- monoclinic Si₄CSnGe₂ (Cm, monoclinic): GGA-PBEsol ⟨dNN⟩ for Ge 2.335 Å, ⟨dNN⟩ for Sn 2.207 Å
- tetragonal Zr₄NbZn₅ (P4/mmm, tetragonal), neutral Zn monovacancy (site 3 of 3), 40-atom cell: vdW-DF2 electronic density of states near the Fermi level (within about 0.4 eV) 0.737 states/eV per atom